Task: estimate the DFT (r2SCAN) result for P at the S position (site 1 of 3) in orthorhombic Ba2CdS3 in Pnma (1 in 24).
Answer: net spin moment of the cell 1 μB and largest spin moment on one atom 0.517 μB

Q: What does r2SCAN+rVV10 give for HfTi3Ta4Cr4 in P2/m?
A: The density of states within about 0.4 eV of the Fermi level is 0.936 states/eV per atom.

Q: What does HISS give for the (10-10) surface of Ni2AgIn2 in P-3m1 (11.2 Å film)?
A: The calculated band gap is 0.0 eV.

Task: estimate the PET-OMat-S (machine-learned potential) result for Mg at the In position (site 1 of 2) in rhombohedral RbAcIn2Br6 in R3 (1 in 6).
Answer: substitution energy -0.1 eV